First-principles data

Formula; System; Theory; Remark; Result
amorphous SiO2 with 4.1×10¹⁴ OH/cm²; "reaction O-[C4H12NSi]* + MoOF4 → O-MoOF3* + [C4H12NSi]F at a full inhibitor layer of bis(dimethylamino)dimethylsilane (bound by SiMe2(NMe2)2 + H* → SiC4H12N* + C2H7N; 2.1 per nm²), 1.45 nm² cell"; optB88-vdW//r2SCAN+rVV10; "not checked against measurements; one patch of a glass that a learned potential made; the slab has a lower form"; "ETS relative to the separated reactants 0.91 eV; activation energy from the adsorbed state 1.96 eV; final-state energy with products adsorbed, relative to reactants at infinite separation -0.05 eV; overall energy change of reaction from isolated reactants to isolated products 0.26 eV"
a-Si3N4 slab terminated by NH2 (4.3 nm⁻²) and NH (4.3 nm⁻²); "reaction [C2H3O2]* + Mo(PhEt)2 → [C2H3O2]Mo(PhEt)* + PhEt (Mo(PhEt)2 = bis(ethylbenzene)molybdenum) at a full inhibitor layer of acetic acid (bound by AcOH + NH2* → C2H3O2* + NH3; 4.3 per nm²), less one molecule per cell,, 1.16 nm² cell"; rev-vdW-DF2//r2SCAN+rVV10; "not checked against measurements; from a constrained structure, not a true saddle; its edge-sharing tetrahedra may be unusually reactive; one patch of a glass that a learned potential made; the constraint may raise the top; the slab has a lower form"; "ETS relative to the separated reactants 0.99 eV; activation energy from the adsorbed state 1.89 eV"